When Ti3CN2 (C2/m) is calculated with r²SCAN (remark: doubtful: it includes the strain energy of another functional's geometry), the formation energy is -1.7 eV/atom.